{"compound": "the aqueous cleavage of the Ga-N bond of Ga(OH)2(H2O)-NHGa(OH)2(H2O) (a cluster model of GaN) by HF2⁻", "system": "3 further explicit waters, etchant at 1 mol/L, a path on which the metal first binds the new group", "method": "ωB97M-V/SMD//B3LYP-D4", "remark": "this method missed its lab check; the metal has fewer neighbors than in many solids, so may react far more easily than its film; the metal may hold too few waters; ωB97M-V's barriers on metals are below measured ones; forms with a further bridge, which can be much lower, were left out", "gas-phase electronic contribution to the activation free energy at 25 °C [kJ mol⁻¹]": 35.1, "ΔZPVE term in ΔG‡ (25 °C) [kJ mol⁻¹]": -4.0, "thermal enthalpy component of the free energy barrier at 25 °C [kJ mol⁻¹]": -2.2, "-TΔS term in the Gibbs free energy barrier at 25 °C [kJ mol⁻¹]": 4.4}
{"compound": "the transition state of the gas-phase ligand exchange NiCl2 + GeH4 → NiHCl + GeH3Cl", "system": "triplet path", "method": "ωB97X-D3(BJ)", "Ni···Cl separation in the bond undergoing cleavage [Å]": 2.24, "order of the breaking nickel-chlorine bond from Mayer analysis": 0.63, "Ge···H separation in the bond undergoing cleavage [Å]": 1.90, "order of the breaking germanium-hydrogen bond from Mayer analysis": 0.36, "interatomic distance R(Ni-H) of the incipient bond [Å]": 1.58, "MBO(Ni···H) for the bond being formed": 0.59}
{"compound": "acid hydrolysis of the B-O bond in B(OH)2-OSi(OH)3 (a borosilicate glass cluster model) with H3O⁺ in aqueous solution", "system": "6 extra explicit H2O, [etchant] = 1 M, associative pathway", "method": "ωB97M-V/SMD//B3LYP-D4", "remark": "this method missed its lab check; in ωB97M-V/SMD it lies below a neighboring minimum, so is no barrier from that side; probably too high, as the hydronium must stay beside the bond", "G_rel of the 2nd TS (2 H transfers, T = 25 °C, zero at isolated reactants) [kJ mol⁻¹]": 49.4, "TS3 free energy vs. free reactants (H transfer with B-O bond rupture, 25 °C) [kJ mol⁻¹]": 50.9}
{"compound": "cubic HfN", "space_group": "Fm-3m, No. 225", "system": "solute Cr atoms, chemical potentials bounded by the elemental phases or spontaneous vacancy formation, competing compounds not considered", "method": "PBEsol on r2SCAN geometries", "remark": "not checked against measurements", "equilibrium activation energy for diffusion by the interstitial mechanism, relative to its most stable site (Hf-rich limit) [eV]": 6.13, "equilibrium activation energy for diffusion by the interstitial mechanism, relative to its most stable site (N-rich limit) [eV]": 8.03}
{"compound": "anatase cell of 16 TiO2 units in which vanadium replaces 1 of the titanium atoms and nitrogen replaces 1 of the oxygen atoms", "system": "lowest-energy configuration found, zero stress, space group Pm", "method": "r2SCAN+rVV10", "remark": "not checked against measurements", "⟨Ti–X⟩ bond length [Å]": 1.945, "minimum Ti bond distance d_min [Å]": 1.823, "effective number of nearest neighbors around Ti": 5.9, "maximum displacement of titanium atoms from their ideal sites [Å]": 0.14, "⟨V–X⟩ bond length [Å]": 1.828, "minimum V bond distance d_min [Å]": 1.642}
{"compound": "Rh(acac)(cod) adsorbed on Rh(211) precovered with 5.6 Al per nm²", "system": "1.78 nm² cell, acac: acetylacetonate, cod: 1,5-cyclooctadiene", "method": "rev-vdW-DF2", "remark": "it may split as it lands", "net Bader charge of the adsorbate [e]": -1.75, "adsorption-induced work function change [eV]": -0.80, "highest harmonic vibrational frequency of the adsorbate [cm⁻¹]": 3069}
{"compound": "cubic BeTe", "space_group": "F-43m, No. 216", "system": "pure shear stress on the (111) plane in the [11-2] direction", "method": "DFT (r2SCAN)", "volumetric strain at a shear strain of 42% [%]": -2.2, "volumetric strain at a shear strain of 45.5% [%]": -2.2}
{"compound": "TiO2(101) (anatase), bare", "system": "reaction H2O → OH* + H* (dissociative adsorption), cell area 1.16 nm²", "method": "transition-state theory on HSE06-D3(BJ)//r2SCAN+rVV10", "remark": "r2SCAN+rVV10 missed its lab check on barriers", "log10 reaction rate (s⁻¹ per free site, from the gas, 1 Torr, 200 °C)": 4.3, "log10 reaction rate (s⁻¹ per free site, from the gas, 1 Torr, 300 °C)": 3.9, "log10 reaction rate (s⁻¹ per free site, from the gas, 1 Torr, 400 °C)": 3.6, "log10 k for the surface reaction of the adsorbed reactant (k in s⁻¹, 100 °C)": 3.9, "log10 k for the surface reaction of the adsorbed reactant (k in s⁻¹, 200 °C)": 5.6, "log10 k for the surface reaction of the adsorbed reactant (k in s⁻¹, 300 °C)": 6.8}